cubic Hf$_3$Ga in Pm$\bar{3}$n, cubic was studied in PET-OMAD-S (machine-learned potential), where its ΔE$_f$ equals -0.21 eV atom⁻¹.

Cs2PbSb2 in Ibam was studied in DFT (PBEsol), where its ΔE$_f$ equals -0.28 eV atom⁻¹.

Within hybrid DFT (HSE06), tetragonal AgCu$_2$AsTe$_4$ in I$\bar{4}$2m, tetragonal is found to have a ΔE$_f$ of -0.12 eV atom⁻¹.

monoclinic Si$_2$SSe$_3$ in Cm, monoclinic was studied in vdW-DF2, where its ΔE$_f$ equals -0.43 eV atom⁻¹.